With GGA-PBEsol, we obtain for monoclinic ordered GaP0.6As0.4 (C2, #5) (applied [010]–[001] shear of +1.12%) an elastic strain energy of 0.519 meV per atom and a shearing stress of 0.704 GPa.
With HSE, we obtain for monoclinic MgAl2Se2Te2 (C2, #5) a ΔH_f of -0.92 eV atom⁻¹.
With GGA-PBEsol, we obtain for tetragonal TaMnIr6 (P4/mmm, #123) (120° spiral spin structure) a calculated VBM–CBM gap of 0.00 eV.
With DD-PBE0, we obtain for KHCl2 (R-3m) a calculated E_g^dir of 9.099 eV.
Calculations on pyrite-type GeN2 (Pa-3) (-2% uniaxial strain along [111]) with GW (G0W0 from r2SCAN) yield a calculated VBM–CBM gap of 4.20 eV.
Calculations on trigonal Ru2BiO6 (P-31m, #162) ((0001) biaxial strain, ε_∥ = +3%, ε_⊥ = 0) with r²SCAN yield a ⟨d_NN⟩ of 2.030 Å, a shortest O–X distance (X in the first shell) of 1.979 Å and a first-shell O bond distance (max.) of 1.979 Å.
With HSE, we obtain for Sr4Al6O12Te sodalite a calculated E_g^dir of 3.857 eV.
Calculations on monoclinic W2P3 (C2/m, #12) with PET-OMat-S (machine-learned potential) yield a mean atomic volume of 15.6 Å³/atom.
Calculations on rhombohedral SrPbCl6 (R-3m, #166) with HSE06+D3 yield a mean atomic volume of 35.1 Å³/atom.
Calculations on tetragonal TaCo2Al5 (I4/mmm, #139) (external pressure of 6 GPa) with r²SCAN yield a cell length a of 3.850 Å, a cell length c of 14.04 Å, a crystallographic density D_x of 6.922 g cm⁻³, a ⟨d_NN⟩ of 2.450 Å, a shortest Ta–X distance (X in the first shell) of 2.722 Å and a first-shell Ta bond distance (max.) of 2.822 Å.
Calculations on Y2ScGaN4 (I-4m2) with r²SCAN yield a ΔH_f of -1.48 eV atom⁻¹.
With r2SCAN+D3(BJ), we obtain for tetragonal Ga5H9 (I4mm, #107) a median of the optical transition energies of 5.682 eV.
With HSE, we obtain for hexagonal lithium bromide (LiBr) (P63mc, #186) (external pressure of 3 GPa) a calculated VBM–CBM gap of 6.33 eV. When LiBr (NaCl structure, Fm-3m) at ambient pressure is measured, the band gap is 7.6 eV.
Calculations on MgRuIn (Amm2) with GGA-PBEsol yield a calculated VBM–CBM gap of 0.00 eV.
Calculations on tetragonal SrLaVO4 (I4mm, #107) with r²SCAN yield a total magnetic moment per atom of 0.29 μB/atom.
With PET-MAD-S 1.6+D3(BJ) (machine-learned potential), we obtain for Cs3KAg2P2 (Pm) a VRH shear modulus G of 11.11 GPa, a Hill Young's modulus E_H of 28.59 GPa, a ν (Hill average) of 0.287, a v_L (polycrystal) of 2.843 km s⁻¹, a polycrystalline shear wave velocity of 1.554 km s⁻¹ and a Debye temperature from elastic constants of 162.0 K.
Calculations on tetragonal Ni3Sn2Sb (P4/mmm, #123) with PET-OMat-S (machine-learned potential) yield a mean atomic volume of 16.7 Å³/atom.
Calculations on trigonal TiMn2Se6 (P-3m1, #164) (external pressure of 4 GPa) with r2SCAN+rVV10 yield a total magnetic moment per atom of 0.67 μB/atom.
With GGA-PBEsol, we obtain for orthorhombic NiPt (Pmma, #51) (external pressure of 6 GPa) a mean atomic volume of 12.6 Å³/atom.
Calculations on orthorhombic BaGa2Se2Te2 (Cccm, #66) with HSE yield a lowest optical-branch frequency at the BZ center (negative for an imaginary mode) of 30.86 cm-1.
Calculations on C5H8Te3 (C2/c) with evGW0@r2SCAN yield a calculated VBM–CBM gap of 2.43 eV.
Calculations on MgHg2Zn2Te5 (R3m) with PET-OMAD-S (machine-learned potential) yield a mean atomic volume of 31.7 Å³/atom.
With GGA-PBEsol, we obtain for Pb2ZnHgTe4 (P2/m) (at 1.5 GPa) a near-Fermi-level density of states (DOS, window half-width ≈ 0.2 eV) of 0.276 states/eV per atom.
Calculations on Cs3Hg3P2 (R-3m) with GGA-PBEsol yield a calculated VBM–CBM gap of 0.00 eV.
With LDA, we obtain for Zr6C (P-31m) a near-Fermi-level density of states (DOS, window half-width ≈ 0.2 eV) of 0.981 states/eV per atom.
With GGA-PBEsol, we obtain for HfTiCu3 (P4mm) a cell length a of 3.173 Å, a cell length c of 14.21 Å, a crystallographic density D_x of 9.679 g cm⁻³ and a ⟨d_NN⟩ of 2.597 Å.
Calculations on tetragonal Sr2CaPBi (P4/mmm, #123) (external pressure of 6 GPa) with HSE yield a mean atomic volume of 31.5 Å³/atom.
With SevenNet-0 (machine-learned potential), we obtain for tetragonal Ca2Hf2Ni11Pd (I4/mmm, #139) a VRH shear modulus G of 54.91 GPa, a Hill Young's modulus E_H of 146.4 GPa, a single-crystal elastic constant C11 of 219.8 GPa, a single-crystal elastic constant C12 of 91.35 GPa, a single-crystal elastic constant C13 of 124.8 GPa and a single-crystal elastic constant C33 of 199.4 GPa.
Calculations on chalcopyrite cadmium germanium phosphide (I-42d, #122) (ε_biax = +3% in the (001) plane) with HSE yield a calculated E_g^dir of 1.452 eV, an elastic strain energy of 11.83 meV per atom and a mean in-plane normal stress in the tension-positive convention of 2.760 GPa. Measurements on unstrained CdGeP2 (I-42d) find a band gap of 1.8 eV (0 K).
With GGA-PBEsol, we obtain for orthorhombic Tl3GaAlSb5 (Imm2, #44) a near-Fermi-level density of states (DOS, window half-width ≈ 0.2 eV) of 0.070 states/eV per atom.
With GGA-PBEsol, we obtain for monoclinic BaV3O8 (P21/m, #11) a total magnetic moment per atom of 0.08 μB/atom.
With r²SCAN, we obtain for Au2InPd7Sn2 (Cm) (at 10 GPa) a mean atomic volume of 15.8 Å³/atom.